With r²SCAN, we obtain for orthorhombic TbAsSe (Pnma) a V/N of 23 Å3/atom.